Calculated properties

Sr2MgSe2F2 (I4/mmm) by DFT (r2SCAN) → E_form -2.86 eV/atom
InAl3S4 (P2/m) by r²SCAN+rVV10 → E_form -0.90 eV/atom
Ti12In5C8 (P-6m2) by DFT (r2SCAN) → E_form -0.84 eV/atom
Mg19OsS20 (R-3m) by r²SCAN+rVV10 → E_form -1.58 eV/atom
Sr2CoGeO6 (I4/mmm) by r²SCAN+U → E_form -2.18 eV/atom
In2S (P63/mmc) by DFT (r2SCAN) → E_form -0.35 eV/atom
Pt3Bi4Te2 (P31m) by r²SCAN+rVV10 → E_form -0.31 eV/atom
Cu3Se (I-43d) by DFT (r2SCAN) → E_form 0.08 eV/atom